First-principles data

adsorbate-free Ru(0001), one impact of a neutral 50 eV Ar atom, impact along the surface normal, target point offset 0.1 Å from the center of the largest top-layer opening, initial lateral distances 1.46 and 1.58 Å to top Ru atoms, substrate temperature 0 K, depths referenced to the highest host atom, positive inward | r2SCAN molecular dynamics (remark: one trajectory, not a mean) | potential energy change at 0.8 fs: -0.03 eV | potential energy change at 5 fs: 0.01 eV | potential energy change at 9.2 fs: 0.35 eV | potential energy change at 13.4 fs: 1.77 eV | potential energy change at 17.8 fs: 6.70 eV | potential energy change at 22.6 fs: 19.70 eV
CuBr (110), reaction Cu(CO)* + CO(g) → Cu(CO)2* at a top Cu atom (originally bonded to 3 Br), 1.78 nm² supercell | HSE06-D3(BJ)//r2SCAN+rVV10 (remark: not checked against measurements; a state may be metastable; the whole slab distorted, so it may not be the real surface) | energy change on ligand uptake: 0.05 eV
Si-O bond scission in SiF₃-OSn(OH)₃ (Sn silicate cluster model) by aqueous F⁻, 1 M etchant, 3 more waters treated explicitly, associative channel | ωB97M-V/SMD//B3LYP-D4 (remark: this method missed its lab check; includes the metal's uptake of water; the metal may hold too few waters; forms with a further bridge, which can be much lower, were left out) | ΔE(IM3, adduct) relative to separated reactants: -168.2 kJ mol⁻¹ | ΔE_elec of hydrogen-transfer TS4 relative to infinitely separated reactants: -163.7 kJ mol⁻¹ | E(adduct INT4) − E(separated reactants): -168.5 kJ mol⁻¹ | ΔEel(TS5, Si–O cleavage) vs. separated reactants: -138.2 kJ mol⁻¹ | electronic energy of the product complex relative to the isolated reactants: -146.6 kJ mol⁻¹
N on O's site near the interface of amorphous Al2O3 on amorphous InGaZnO4, 0.4 Å into the amorphous Al2O3 from interface 2, at a site bonded to 2 Al + 2 In | HISS (remark: one site in one model; includes a wider rearrangement of the stack; an unsure charge correction; the same calculation in HSE06 missed its lab check) | thermodynamic transition level ε(+5/+4) relative to the valence band maximum of amorphous InGaZnO₄: 1.56 eV | thermodynamic transition level ε(+4/+2) relative to the valence band maximum of amorphous InGaZnO₄: 2.36 eV
β-Ga₂O₃(010) slab with a fluorinated surface holding 11.6 F per nm², ligand transfer F* + Ga(NMe2)3 → NMe2* + GaF(NMe2)2, which hands NMe2 to a top Ga atom (originally bonded to 3 F and 2 O), 1.37 nm² supercell | r2SCAN+rVV10 (remark: the surface is metastable, as it has a lower form) | q_Bader(F, reacting atom) at the TS: -0.73 e | q_Bader(N, reacting atom) at the TS: -1.18 e
amorphous In-Zn-O with In:Zn = 1:5, O atom (bonded to 1 In and 3 Zn; 3.72 Å from the defect) at interstitial H (charge +1; as a hydroxyl; nearest metals Zn at 2.4 Å, Zn at 2.4 Å, Zn at 2.5 Å, Zn at 2.8 Å and Zn at 2.8 Å) | LAK on r2SCAN geometries (remark: such values missed their lab check; a learned potential made the glass) | ¹⁷O quadrupole coupling C_Q (eQV_zz/h): -1.63 MHz
CHNH₂* → CNH₂* + H*, Al/Cu-terminated θ-CuAl₂(101) | optB88-vdW//rev-vdW-DF2 (remark: the same calculation in rev-vdW-DF2 missed its lab check) | forward barrier Ea,fwd, referenced to the adsorbed reactant: 1.19 eV
interstitial H in amorphous In-Sn oxide (In:Sn = 9:1) | HSE (remark: a learned potential made the glass; not checked against measurements; leaves out levels buried in the valence band; some of its traps are shallow in r2SCAN, and may ionise in a larger cell) | site-to-site standard deviation of the filled KS defect state, q = -1, hydroxyl plus two trapped electrons: 0.45 eV